We ran PET-OMAD-S (machine-learned potential) on TiWAl6 (P4/mmm) and found that its energy of formation is -0.28 eV per atom.

When ordered Mg0.5Zn0.5Al2O4 (F-43m) is calculated with PBEsol, the energy of formation is -2.92 eV per atom.

When W3SiC4 (P-43m) (on the lattice of Sn3SiC4) is calculated with PBEsol, the density of states within about 0.2 eV of the Fermi level is 0.568 states/eV per atom.

When 3R-MoSSe (R3m) (-1% biaxial strain in the (0001) plane) is calculated with optB88-vdW, the theoretical smallest direct gap is 1.617 eV.

Measurements on NiCr2O4 (Fd-3m) find a formation enthalpy of -1375.7 kJ/mol (cubic, 298 K). When NiCr2O4 (Fd-3m) is calculated with rSCAN (remark: doubtful: it includes the strain energy of another functional's geometry), the energy of formation is -2.00 eV per atom.

When Cs2InSbBrCl5 (I4mm) is calculated with PET-OMat-S (machine-learned potential), the energy of formation is -1.50 eV per atom.

We ran MACE-MPA-0 (machine-learned potential) on ScInAl2N4 (I-4) (+1% biaxial strain in the (001) plane) and found that its volume is 12.7 Å³ per atom.

When Sr2PbTiO6 (P4/mmm) is calculated with r²SCAN, the mean electron mass is 0.22 electron masses.

We ran GW (G0W0 from PBE) on ordered W0.5Mo0.5STe (P3m1) (+6.75% shear strain between [1-100] and [11-20]) and found that its theoretical smallest direct gap is 1.701 eV.

We ran Stillinger-Weber (force field) on an ultrathin sheet of ordered W0.5Mo0.5S2 (+0.75% biaxial strain in its plane) and found that its lowest optical phonon at the zone centre (negative if imaginary) is 141.0 cm⁻¹.

When InCuS (Cmme) is calculated with LDA, the volume is 24.9 Å³ per atom.

We ran PBEsol on LuAuAl (F-43m) and found that its energy of formation is -0.60 eV per atom.

When CdMn3Rh8O16 (P-4m2) is calculated with PBE+U, the volume is 12.0 Å³ per atom.

When TaCrC2 (P4/mmm) is calculated with PBE, the mean Fermi velocity is 3.354 10⁵ m/s, the spin polarisation near the Fermi level is 44.47 %, the shear modulus (Hill average) is 181.4 GPa, the Young's modulus (Hill average) is 444.2 GPa, the elastic constant C11 is 531.8 GPa and the elastic constant C12 is 177.7 GPa.

We ran PBE on Tb3Co2Ge3 (Cmcm) and found that its lattice constant a is 4.176 Å, its lattice constant b is 10.51 Å and its lattice constant c is 14.07 Å.

In experiments on unstrained TiO2 (anatase, I41/amd), the electron mass is 1 m_e (approximate). When anatase TiO2 (I41/amd) (-2% biaxial strain in the (100) plane) is calculated with GFN1-xTB (tight binding) (remark: doubtful), the mean electron mass is 1.06 electron masses.

When an ultrathin sheet of HfSTe (-1% biaxial strain in its plane) is calculated with WC, the density of states within about 0.2 eV of the Fermi level is 0.236 states/eV per atom.

When LiMg14Zr (Amm2) is calculated with revPBE, the density of states within about 0.4 eV of the Fermi level is 0.490 states/eV per atom.

We ran PET-OMAD-S+D3(BJ) (machine-learned potential) on YScAlN3 (P3m1) and found that its energy of formation is -1.77 eV per atom.

We ran PBEsol on an ultrathin sheet of CuAlTe2 (+6% uniaxial strain in its plane, at right angles to a shortest lattice vector) and found that its hole mass (harmonic mean over directions) is 0.376 m_e, its energy relative to the unstrained cell is 23.90 meV/atom and its uniaxial stress, positive in tension is 2.959 N/m.

We ran MACE-MPA-0 (machine-learned potential) on AlPb2NbO6 (Pmm2) and found that its volume is 13.0 Å³ per atom.

When Cs4HfSnCl12 (R-3m) is calculated with LDA, the volume is 27.4 Å³ per atom.

Measurements on AlSb (cubic) find a smallest direct gap of 2.3 eV (4.2 K, at the Γ point). When wurtzite AlSb is calculated with GW (G0W0 from PBEsol), the theoretical smallest direct gap is 1.601 eV.

When tetragonal WSi2 (-1% uniaxial strain along [100]) is calculated with MACE-MPA-0 (machine-learned potential), the energy relative to the unstrained cell is 1.863 meV/atom and the uniaxial stress, positive in tension is -4.390 GPa.